polar dissociation of an isolated VO(NH$_2$) molecule to V(NH$_2$)⁺ and O⁻ by electron impact by ωB97M-V//ωB97X-D3(BJ) (remark: not checked against measurements; unsure, as CCSD(T) disagrees) => 0 K thermochemical threshold energy 11.17 eV
gas-phase dissociative ionization e⁻ + GeH3Me → GeH2Me⁺ + H + 2 e⁻ by PBE0-D3(BJ)//ωB97X-D3(BJ) (remark: not checked against measurements) => 0 K thermochemical threshold energy 10.78 eV
gas-phase dissociative electron attachment e⁻ + SiH3Me → SiH2Me + H⁻ by CCSD(T)//ωB97X-D3(BJ) (remark: not checked against measurements) => 0 K thermochemical threshold energy 3.21 eV
the gas-phase dissociative ionization e⁻ + HfMeF3 → HfF3 + CH3⁺ + 2 e⁻ by PBE0-D3(BJ)//ωB97X-D3(BJ) (remark: not checked against measurements) => 0 K thermochemical threshold energy 13.36 eV
polar dissociation of an isolated TaHCl$_2$ molecule to TaHCl⁺ and Cl⁻ by electron impact by CCSD(T)//ωB97X-D3(BJ) (remark: not checked against measurements) => 0 K thermochemical threshold energy 9.23 eV
dissociative attachment of a free electron to SbOF$_3$ (gas phase, products SbOF$_2$⁻ and F) by ωB97M-V//ωB97X-D3(BJ) (remark: not checked against measurements) => 0 K thermochemical threshold energy -0.27 eV
gas-phase ion-pair formation e⁻ + B(SiMe3)Cl2 → BCl2⁻ + SiMe3⁺ + e⁻ by ωB97M-V//ωB97X-D3(BJ) (remark: not checked against measurements) => 0 K thermochemical threshold energy 8.57 eV
process BH$_2$(NH$_2$)(g) + e⁻ → BH(NH$_2$)(g) + H⁺(g) + 2e⁻ by r2SCAN-D4//ωB97X-D3(BJ) (remark: not checked against measurements) => 0 K thermochemical threshold energy 17.90 eV
gas-phase dissociative ionization e⁻ + Mo(NtBu)Me2 → MoMe2 + NtBu⁺ (rearranged) + 2 e⁻ by PBE0-D3(BJ)//ωB97X-D3(BJ) (remark: not checked against measurements) => 0 K thermochemical threshold energy 10.24 eV
capture of a free electron by vapor-phase MnCl(CO) with dissociation to MnCl⁻ + CO by B2GP-PLYP-D3(BJ)//ωB97X-D3(BJ) (remark: not checked against measurements; spin-contaminated) => 0 K thermochemical threshold energy -1.07 eV
gas-phase dissociative electron attachment e⁻ + SnMe(vinyl) → SnMe + C2H3⁻ by PBE0-D3(BJ)//ωB97X-D3(BJ) (remark: not checked against measurements) => 0 K thermochemical threshold energy 2.19 eV
dissociative ionization of gas-phase ZrHF by electron impact to give ZrF⁺ + H + 2e⁻ by r2SCAN-D4//ωB97X-D3(BJ) (remark: not checked against measurements) => 0 K thermochemical threshold energy 9.73 eV
gas-phase dissociative electron attachment e⁻ + AlH3(OMe2) → AlH2(OMe2) + H⁻ by CCSD(T)//ωB97X-D3(BJ) (remark: not checked against measurements) => 0 K thermochemical threshold energy 3.02 eV
the gas-phase ion-pair formation e⁻ + ScH → Sc⁺ + H⁻ + e⁻ by r2SCAN-D4//ωB97X-D3(BJ) (remark: not checked against measurements; a ground state's spin is unsure; an electronic state is unsure) => 0 K thermochemical threshold energy 8.01 eV
gas-phase dissociative electron attachment e⁻ + Se(NMe2)(OH) → Se(OH) + NMe2⁻ by B2GP-PLYP-D3(BJ)//ωB97X-D3(BJ) (remark: not checked against measurements) => 0 K thermochemical threshold energy 1.79 eV
gas-phase dissociative electron attachment e⁻ + tBuNHNH2 → CH3C(CH2)(CH3)NHNH2 + H⁻, parent molecule: tert-butylhydrazine by B2GP-PLYP-D3(BJ)//ωB97X-D3(BJ) (remark: not checked against measurements) => 0 K thermochemical threshold energy 3.72 eV